Calculated properties

crystal; space group; system; method; result
PuVSi₃; P6₃/mmc; -; r2SCAN meta-GGA; heat of formation -0.58 eV/atom
Li₂MgGeTe₄; I4̄; -; r2SCAN+rVV10; volume per atom 30.9 Å³ per atom
Ag₃ZnIn; P1̄; -; r2SCAN meta-GGA; "unscreened plasma frequency ω_p from the r²SCAN functional 6.78 eV; line resistivity at 8 nm linewidth and 300 K (square cross-section, r2SCAN) 22.3 μΩ-cm; Ziman resistivity ρ_e-ph at T = 77 K 1.97 μΩ-cm; Drude relaxation time at 300 K (r2SCAN) 11.8 fs; temperature coefficient of the phonon-limited resistivity at 300 K in r2SCAN 0.342 % per K; ratio of the largest to the smallest principal resistivity calculated with r2SCAN 1.66"
Cu₂CdSnSe₃S; Cm; -; r2SCAN meta-GGA; volume per atom 23.7 Å³ per atom
Mo₃Al₈ (312̄) surface; C2/m; -; r2SCAN meta-GGA; E_surf 1.88 J m-2
Mg₂CdZn₂Se₅; Imm2; -; r2SCAN+rVV10; κ_L along the highest-κ direction at 300 K (r2SCAN, BTE) 7.97 W/(m·K)
ZnV₃O₈; Iba2; -; r2SCAN+U, with HSE06's ε∞; "top of the phonon spectrum at Γ with the LO–TO correction applied 1023 cm^-1; largest principal refractive index 2.09"
HfZr2; P6/mmm; (0001) surface; r2SCAN meta-GGA; E_surf 2.10 J m-2
KGaSb₄; Pnma; temperature: 600, carriers: electrons, doping: 19; strained cells' stresses (r2SCAN+rVV10); longitudinal (P-wave) modulus fed into AMSET 51 GPa
Ca₂LaCuF₈ (101) surface; I4/mmm; -; r2SCAN meta-GGA; E_surf 0.49 J m-2
Co₃Ga; P6₃/mmc; -; r2SCAN meta-GGA; "calculated density 8.96 g/cc; energy above the convex hull of competing phases 81 meV per atom; crystal binding energy relative to isolated atoms 4.24 eV/atom; N(E_F) 1.17 per eV per atom"
TiV₂C₃; P3̄m1; spin-orbit: if heavy; r2SCAN meta-GGA; ρ(300 K) for 8 nm × 8 nm wire (r2SCAN, SOC-corrected where applicable) 61.1 μΩ-cm
Pd₅InSe; P4/mmm; -; r2SCAN+rVV10; volume per atom 16.3 Å³ per atom
Hf₃ZrN (100) surface; Cm; -; r2SCAN meta-GGA; E_surf 2.15 J m-2
WB₄ (101̄1) surface; P6₃/mmc; -; r2SCAN meta-GGA; E_surf 3.05 J m-2
Y2SiS; I41/amd; -; r2SCAN meta-GGA; "calculated density 4.25 g/cc; energy above the convex hull of competing phases 16 meV per atom; crystal binding energy relative to isolated atoms 5.59 eV/atom; N(E_F) 0.15 per eV per atom"